First-principles data

Compound; Space group; Functional; Proportion of κ_L due to wave-like phonon tunnelling at 300 K (Boltzmann equation, r2SCAN) [%]; Mean fractional phonon linewidth ⟨Γ/ω⟩ at T = 300 K from r²SCAN [%]
Cu4Mo5O17; P-1; Boltzmann equation in r2SCAN; 35.16; 4.9